DFT results

* cubic AsIn4P3 in Pm-3m, no. 221, -2% [110] uniaxial strain: HSE06 calculated band-gap energy 0.00 eV
* orthorhombic PtRh2Zn in Cmmm, no. 65: r2SCAN formation energy from the elements -0.23 eV atom⁻¹